Computed values

[r²SCAN+rVV10] Na3InBi2 in P21/c, (2 1 -1) facet: surface energy σ = 0.42 J/m2
[r²SCAN+rVV10] KBiCu2S3 in P-1, (010) surface: surface energy σ = 0.36 J/m2